Calculated properties

Formula & Symmetry & System & Theory & Remark & Result \\
\hline
4H-SiC & P6₃mc & Nb-for-C substitution (Nb_C), site 2a, first coordination shell 4 × Si, average site–Si distance 1.89 Å & r2SCAN & this charge state isn't settled & Bader charge of the Nb atom in charge state +3 0.94 e \\
alpha-Si₃N₄ & - & Nb-for-Si substitution (Nb_Si), 6c site, 4-fold coordinated by nitrogen, average site–N distance 1.74 Å & r2SCAN & - & Bader charge of the Nb atom in charge state +1 2.49 e; Bader charge of the Nb atom in charge state 0 2.19 e; Bader charge of the Nb atom in charge state -1 1.84 e; Bader charge of the Nb atom in charge state -3 1.49 e \\
ordered Ge₀.₂₅Si₀.₇₅ & P-4m2 & Nb-for-Ge substitution (Nb_Ge), chemically ordered alloy & r2SCAN & may be far off, from a poor partition & Bader charge of the Nb atom in charge state +1 0.87 e; Bader charge of the Nb atom in charge state 0 0.86 e; Bader charge of the Nb atom in charge state -1 0.84 e \\
C & Fd-3m & Nb on C's site & r2SCAN & - & Bader charge of the Nb atom in charge state +1 1.81 e; Bader charge of the Nb atom in charge state 0 1.60 e; Bader charge of the Nb atom in charge state -1 1.31 e \\
molybdenite (MoS₂) & P6₃/mmc & Nb-for-Mo substitution (Nb_Mo) & r²SCAN+rVV10 & - & Bader charge of the Nb atom in charge state -1 1.68 e \\